Simulation summary

Task: estimate the PET-OMAD-S (machine-learned potential) result for NbInPb (Cmcm, No. 63) (fixed NbInSn cell).
Answer: minimum optical phonon frequency ω_min at the Γ point (imaginary modes negative) 63.34 cm^-1

Q: What does HSE03 give for dithallium selenide (P3̄m1, No. 164)?
A: The minimum optical phonon frequency ω_min at the Γ point (imaginary modes negative) is 44.72 cm^-1.

Q: What does MACE-MPA-0 (machine-learned potential) give for In₃Al₂P₂As₃ (R3m, No. 160)?
A: The minimum optical phonon frequency ω_min at the Γ point (imaginary modes negative) is 34.59 cm^-1.

Q: What does rVV10 give for Hf₂SnPtSe₈ (P3m1, No. 156) (fixed Hf₂SnPtS₈ cell)?
A: The minimum optical phonon frequency ω_min at the Γ point (imaginary modes negative) is 24.19 cm^-1.

Task: estimate the PET-OMat-S (machine-learned potential) result for barium sulphate (I4₁/amd, No. 141).
Answer: minimum optical phonon frequency ω_min at the Γ point (imaginary modes negative) 69.02 cm^-1

Q: What does HSE06 hybrid DFT give for CoRu₃ (C2/m, No. 12)?
A: The minimum optical phonon frequency ω_min at the Γ point (imaginary modes negative) is 115.3 cm^-1.

Q: What does r2SCAN meta-GGA give for trititanium tetranitride (R3̄m, No. 166) (fixed Hf₃N₄ cell)?
A: The minimum optical phonon frequency ω_min at the Γ point (imaginary modes negative) is -326.9 cm^-1.

Q: What does r2SCAN meta-GGA give for GaIn₄As₃Sb₂ (R3m, No. 160)?
A: The minimum optical phonon frequency ω_min at the Γ point (imaginary modes negative) is 28.43 cm^-1.

Task: estimate the GGA-PBEsol result for Ba₄Te₃Se (Pm3̄m, No. 221).
Answer: minimum optical phonon frequency ω_min at the Γ point (imaginary modes negative) 41.40 cm^-1, average ε∞ 6.086, zero-frequency electronic refractive index (directional average) 2.467 and birefringence Δn (ne − no) 0.000

Q: What does r2SCAN meta-GGA give for anosovite-type tritantalum pentanitride ((010) plane strained biaxially by +2.25%)?
A: The minimum optical phonon frequency ω_min at the Γ point (imaginary modes negative) is 76.59 cm^-1, the orientation-averaged phonon thermal conductivity at 300 K is 8.274 W m-1 K-1 and the average κL at 300 K (isotopically pure) is 8.274 W m-1 K-1.

Q: What does r2SCAN meta-GGA give for Zn₅MgS₆ (C2/m, No. 12)?
A: The minimum optical phonon frequency ω_min at the Γ point (imaginary modes negative) is 30.01 cm^-1.

Task: estimate the PET-MAD-S 1.6+D3(BJ) (machine-learned potential) result for K₅H₄I (Immm, No. 71).
Answer: minimum optical phonon frequency ω_min at the Γ point (imaginary modes negative) -40.60 cm^-1